Calculated properties

Q: What does PBEsol give for As2BaIrRu [I-4m2, no. 119] (remark: without LO-TO splitting)?
A: The highest phonon wavenumber at q = 0 (without LO–TO splitting) is 264 cm⁻¹.

Task: estimate the PET-OMAD-S (machine-learned potential) result for In2SbTi5 [I4/mmm, no. 139] (remark: without LO-TO splitting).
Answer: highest phonon wavenumber at q = 0 (without LO–TO splitting) 250 cm⁻¹

Q: What does PBEsol give for NiRuSc2 [Fm-3m, no. 225] (remark: without LO-TO splitting)?
A: The highest phonon wavenumber at q = 0 (without LO–TO splitting) is 272 cm⁻¹.

Q: What does PBEsol give for AgBa2Sr [Pnma, no. 62] (remark: without LO-TO splitting)?
A: The highest phonon wavenumber at q = 0 (without LO–TO splitting) is 105 cm⁻¹.

Task: estimate the PBEsol result for BeHgS4Zn2 [R3m, no. 160] (remark: without LO-TO splitting).
Answer: highest phonon wavenumber at q = 0 (without LO–TO splitting) 590 cm⁻¹

Task: estimate the PET-MAD-S 1.6 (machine-learned potential) result for Ba2In4IrPd [Amm2, no. 38] (remark: without LO-TO splitting).
Answer: highest phonon wavenumber at q = 0 (without LO–TO splitting) 150 cm⁻¹

Task: estimate the PET-OMat-S (machine-learned potential) result for Hf2MgS4 [C2/m, no. 12] (remark: without LO-TO splitting).
Answer: highest phonon wavenumber at q = 0 (without LO–TO splitting) 336 cm⁻¹

Q: What does MACE-MPA-0 (machine-learned potential) give for N4Nb2TaV [P3m1, no. 156] (remark: without LO-TO splitting)?
A: The highest phonon wavenumber at q = 0 (without LO–TO splitting) is 561 cm⁻¹.

Q: What does PBEsol give for Cu2GaMg3Y3 [P-62m, no. 189] (remark: without LO-TO splitting)?
A: The highest phonon wavenumber at q = 0 (without LO–TO splitting) is 271 cm⁻¹.

Q: What does PBEsol give for ordered Hf0.4Zr0.6N [I4/mmm, no. 139] (remark: without LO-TO splitting)?
A: The highest phonon wavenumber at q = 0 (without LO–TO splitting) is 536 cm⁻¹.

Task: estimate the PET-OMAD-S (machine-learned potential) result for SSbSc2 [R3m, no. 160] (remark: without LO-TO splitting).
Answer: highest phonon wavenumber at q = 0 (without LO–TO splitting) 325 cm⁻¹

Task: estimate the PBEsol result for CaFSe2Y [P4/nmm, no. 129] (remark: without LO-TO splitting).
Answer: highest phonon wavenumber at q = 0 (without LO–TO splitting) 304 cm⁻¹

Q: What does PBEsol give for MgAu2Bi [P4/mmm] (remark: without LO-TO splitting)?
A: The highest phonon wavenumber at q = 0 (without LO–TO splitting) is 220 cm⁻¹.

Task: estimate the SevenNet-0 (machine-learned potential) result for BiO8SbSc2 [Cmmm, no. 65] (remark: without LO-TO splitting).
Answer: highest phonon wavenumber at q = 0 (without LO–TO splitting) 688 cm⁻¹

Q: What does SevenNet-l3i5 (machine-learned potential) give for AgCuF3 [Pnma, no. 62] (remark: without LO-TO splitting)?
A: The highest phonon wavenumber at q = 0 (without LO–TO splitting) is 326 cm⁻¹.

Q: What does PBEsol give for IrScTi [P-62m, no. 189] (remark: without LO-TO splitting)?
A: The highest phonon wavenumber at q = 0 (without LO–TO splitting) is 312 cm⁻¹.